Compound  System  Theory  Remark  Activation barrier with respect to the separately adsorbed reactants [eV]
the reaction Ti(CH3CH(CH3)O)2N* + H* → Ti(CH3CH(CH3)O)N* + CH3CH(CH3)OH* on N/Ti-terminated TiN(100)  -  rev-vdW-DF2  this method missed its lab check; the saddle is only one stage's, and another may be higher; DFT didn't follow the whole path  1.85
reaction Ru(C2H5)Cp(CO)2* + O* → Ru(cyclo[CCHCHCHCH])(C2H5)(CO)2* + OH* on Ru(0001) precovered with 5.0 O per nm²  in-plane cell area 1.59 nm²  rev-vdW-DF2  this method missed its lab check on clean surfaces' barriers  0.87
the reaction MoOCl3* + B* → MoOCl2* + BCl* on Mo(110)  -  optB88-vdW//rev-vdW-DF2  the same calculation in rev-vdW-DF2 missed its lab check; only an estimate, as no saddle converged  1.14
surface reaction MoF₂(ads) + H(ads) → MoF(ads) + HF(ads) on Si-terminated hexagonal MoSi₂(101̄1)  -  r²SCAN+rVV10//rev-vdW-DF2  the same calculation in rev-vdW-DF2 missed its lab check; the saddle is only one stage's, and another may be higher; DFT didn't follow the whole path  1.34